r²SCAN+rVV10 gives La₂GeAs (Cmcm, no. 63) a partial DOS of La 5d states at EF per eV and La atom of 0.61, a partial DOS of La 4f states at EF per eV and La atom of 0.044, a partial DOS of Ge 4s states at EF per eV and Ge atom of 0.012, a partial DOS of Ge 4p states at EF per eV and Ge atom of 0.21, a partial DOS of As 4s states at EF per eV and As atom of 0.001 and a partial DOS of As 4p states at EF per eV and As atom of 0.047.
r²SCAN+rVV10 gives RaGa2SiSe6 (P1) a ⟨q_Bader⟩(Ra) of 1.57 e, a ⟨q_Bader⟩(Ga) of 1.06 e, a ⟨q_Bader⟩(Si) of 2.23 e and a ⟨q_Bader⟩(Se) of -0.99 e.